Calculated properties

CH3C(CH2)CH3 adsorbed on Cu(111); detailed balance with unit sticking on r2SCAN+rVV10//rev-vdW-DF2 (remark: the same calculation in rev-vdW-DF2 missed its lab check on binding energies); log10 of the desorption rate constant in s⁻¹ (200 °C) 8.7; log10 of the desorption rate constant in s⁻¹ (300 °C) 9.9; log10 of the desorption rate constant in s⁻¹ (400 °C) 10.7
clean Ru(0001), Cl atom (in C2H6ClSi; bonded to Si, and to Ru of the surface) of reacted SiMe2Cl2 (split into C2H6ClSi (on Ru) and Cl (on Ru)), adsorbed at a surface density of 0.99 × 10¹⁴ per cm²; r2SCAN+rVV10 (remark: other products may be lower); bond length Cl-Si 2.24 Å; bond length Cl-Ru (to the surface) 2.49 Å; height above the adsorbate-free surface's top heavy atom 2.5 Å
fcc Ir in Fm-3m, Ga on Ir's site; DFT (r2SCAN) (remark: the same calculation in PBEsol missed its lab check); isotropic principal value of the elastic dipole (positive if it expands the crystal) -0.1 eV
monoclinic hafnia in P21/c, Au in an interstitial position, charge 0, spin 1/2, about C1 symmetry, nucleus: O with 3 Hf at 2.08 to 2.12 Å, 2.65 Å from the atom with the most spin; hybrid DFT (HSE06) (remark: this charge is never the stable one); isotropic ¹⁷O hyperfine coupling a -17.5 MHz; axial ¹⁷O hyperfine coupling b (A∥ = a + 2b) -4.54 MHz; quadrupole coupling eQVzz/h of ¹⁷O 1.26 MHz; field-gradient asymmetry η 0.45; net spin on the atom (in its Voronoi cell) 0.035 electrons; net s spin on the atom (in its PAW sphere) 0.002 electrons
InGaZnO4 (IGZO) in P2/m, Al-on-Ga substitution next to Zn on the Ga site, Ga and Zn ordered in rows, charge 0, spin 1/2, about Cs symmetry, nucleus: In with 6 O at 2.15 to 2.27 Å, 3.12 Å from the atom with the most spin; hybrid DFT (HSE06); quadrupole coupling eQVzz/h of ¹¹⁵In 198 MHz; field-gradient asymmetry η 0.54; net spin on the atom (in its Voronoi cell) -0.003 electrons; net s spin on the atom (in its PAW sphere) -0.001 electrons; net p spin on the atom (in its PAW sphere) -0.002 electrons
aqueous cleavage of the Si-O bond of Si(CH(CH3)2)(OH)2-OSiH3 (a cluster model of a low-k film or a silane's monolayer) by HF, 1 M etchant, 3 more waters treated explicitly, associative channel; ωB97M-V/SMD//B3LYP-D4 (remark: this method missed its lab check); electronic energy of the reactant complex relative to the separated reactants -36.9 kJ/mol; electronic energy of the first transition state relative to the separated reactants (Si-F forms and H transfer) 1.2 kJ/mol; electronic energy of the first intermediate relative to the separated reactants (adduct) -9.3 kJ/mol; electronic energy of the second transition state relative to the separated reactants (H transfer) -8.2 kJ/mol; electronic energy of the second intermediate relative to the separated reactants (adduct) -18.8 kJ/mol; electronic energy of the third transition state relative to the separated reactants (Si-O breaks) -14.8 kJ/mol
O vacancy near the amorphous HfO2/amorphous In2O3 interface, d = 0.5 Å from interface 2 into a-In2O3, first shell 1 Hf / 2 In, EF = EV (a-In2O3), μ ref. O2 molecule; HISS (remark: one site in one model; not checked against measurements); formation energy (charge +1) 0.99 eV; formation energy (charge 0) 4.00 eV
substitutional Hf on an Zn site with added H near the amorphous Al2O3/amorphous InGaZn4O7 interface, 2.3 angstroms inside the InGaZn4O7 (amorphous) from interface 1; DFT (r2SCAN) (remark: one site in one model; this method missed its lab check); O-H bond length (charge state +3) 0.988 Å; harmonic O-H stretch wavenumber (charge state +3) 3239 cm-1; anharmonic O-H stretch wavenumber (charge state +3) 2913 cm-1; harmonic O-D stretch wavenumber (charge state +3) 2358 cm-1; anharmonic O-D stretch wavenumber (charge state +3) 2187 cm-1
rocksalt-structured AlN with 12.5% of its cation sites taken by B and 12.5% by Y, no applied stress, one SQS realization with cell contents Al36B6Y6N48; HSE06 on r2SCAN+rVV10 geometries (remark: this method missed its lab check); calculated band gap (counting any defect levels) 3.99 eV
Pt single atom + V_S(top) in free-standing 1T-PtS2 monolayer, adsorption site on approach from below; r2SCAN+rVV10 (remark: this method missed its lab check); height above the sheet's mid-plane -2.26 Å
bare (110) face of RuAl, C atom (in C8H12Pt; bonded to 3 H and C) of reacted Pt(MeCp)Me3 (split into C8H12Pt (on Al and Ru), CH3 (on Al and Ru) and H (on Ru)), adsorbed at a surface density of 1.00 × 10¹⁴ per cm²; r2SCAN+rVV10 (remark: other products may be lower); shortest bond length C-H 1.09 Å; longest bond length C-H 1.13 Å; bond length C-C 1.48 Å; height above the adsorbate-free surface's top heavy atom 2.8 Å
CH3CH2CH2CH2(a) → CH3CH2CH2CH(a) + H(a) on the Si-terminated (112) face of the tetragonal polymorph of WSi2; harmonic transition-state theory on rev-vdW-DF2 (remark: this method missed its lab check on barriers; the barrier may be too low, as DFT didn't follow the whole path); log10 of the forward rate constant in s⁻¹ (200 °C) -2.3; log10 of the forward rate constant in s⁻¹ (300 °C) 0.4; log10 of the forward rate constant in s⁻¹ (400 °C) 2.3; log10 of the backward rate constant in s⁻¹ (300 °C, per site at unit coverages) 3.3
Sc-substituted polar orthorhombic Hf0.5Zr0.5O2 with Sc on 6.25% of cation sites, having compensating vacancies on 1.56% and uncompensated vacancies on 3.12% of its O sites, no applied stress, one SQS realization with cell contents Hf15Zr15Sc2O61; r2SCAN+rVV10; density 7.946 g/cm³; effective polar phonon frequency 311 cm-1
rutile titanium dioxide in P42/mnm, F-on-O substitution; DFT (r2SCAN); unpaired electrons (charge +1) 0.0; unpaired electrons (charge 0) 1
Ta(NH2) adsorbed on N-terminated ε-TaN(10-11); optB88-vdW//rev-vdW-DF2 (remark: the same calculation in rev-vdW-DF2 missed its lab check); formation energy (against Ta(s), NH3(g) and H2(g)) -0.64 eV
an adlayer of CH3 on Mo(321), 1.11 nm² cell; rev-vdW-DF2; mean adsorption energy per adsorbate (negative if bound) (10.8 per nm²) -2.17 eV
an adlayer of Cp on N/Ti-terminated TiN(100), 1.07 nm² cell; rev-vdW-DF2 (remark: not checked against measurements; a forced packing, past saturation); mean formation energy per adsorbate (4.7 per nm², against CH4(g) and H2(g)) 5.79 eV; mean formation energy per adsorbate (5.6 per nm², against CH4(g) and H2(g)) 6.25 eV
gas-phase reaction NbEt5 → NbEt4 + Et; r2SCAN-D4//PBE0-D3(BJ) (remark: not checked against measurements); bond dissociation enthalpy at 298 K 171.4 kJ/mol
α-cristobalite SiO2(101) with 4.9 single silanols per nm², reaction O-Hf(NEtMe)3* + H2Se → O-Hf(NEtMe)2(SeH)* + HNEtMe (co-reactant's ligand exchange; following O-H* + Hf(NEtMe)4 → O-Hf(NEtMe)3* + HNEtMe; the grafted Hf is bonded to one O and one OH of the surface), 1.63 nm² cell; HSE06-D3(BJ)//r2SCAN+rVV10 (remark: r2SCAN+rVV10 missed its lab check on barriers; a lower path may exist; includes a rearrangement after desorption); overall barrier (largest rise from any state to a later one, desorption included) 0.65 eV
gas-phase ion-pair formation e⁻ + WCp(CO) → WCp⁻ + CO⁺ + e⁻; ωB97M-V//ωB97X-D3(BJ) (remark: not checked against measurements; a ground state's spin is unsure); thermochemical threshold energy at 0 K 15.73 eV
LaAg3Al2 in P6/mmm, r2SCAN-relaxed structure; PBEsol + Boltzmann transport with a constant mean free path (remark: not checked against measurements); transverse orbital magnetoresistance Δρ/ρ (averaged over three axes, with field times mean free path at 100 T nm) 1.9 %; transverse orbital magnetoresistance Δρ/ρ (averaged over three axes, with field times mean free path at 1000 T nm) 50 %; longitudinal orbital magnetoresistance Δρ/ρ (averaged over three axes, with field times mean free path at 100 T nm) 0.90 %; longitudinal orbital magnetoresistance Δρ/ρ (averaged over three axes, with field times mean free path at 1000 T nm) 18 %
gaseous IrH3, name: iridium trihydride; ωB97M-V without VV10//ωB97X-D3(BJ) (remark: not checked against measurements); mean static electronic polarizability 5.72 Å³
gas-phase dissociation InMeI2 → InMeI + I; B2GP-PLYP-D3(BJ)//ωB97X-D3(BJ) (remark: not checked against measurements); bond dissociation energy at 0 K 2.86 eV
sinoite (disilicon dinitride oxide), Ti-on-Si substitution, charge 0, atom: Si with 1 O at 1.62 Å and 3 N at 1.72 Å, 3.2 Å from the defect; r2SCAN ΔSCF (remark: such values missed their lab check; the frozen core may make Si's shifts 10 to 20% too large); core-level Si 2p binding-energy shift (relative to the perfect crystal) -0.30 eV; initial-state part of the Si 2p shift (relative to the perfect crystal) -0.22 eV; final-state (screening) part of the Si 2p shift (relative to the perfect crystal) -0.08 eV